Computed values

Cd2GeSiBi4 (space group No. 82), at 3 GPa by DFT-PBEsol -> volume 31.5 Å³/atom
Al2Ga2BAs5 (space group No. 160) by DFT (LDA) -> volume 20.5 Å³/atom
Ba3Ca2As4 (space group C2/m) by DFT-r2SCAN -> volume 32.9 Å³/atom
Cu2Mg2Ba (space group No. 139) by DFT-r2SCAN -> volume 23.6 Å³/atom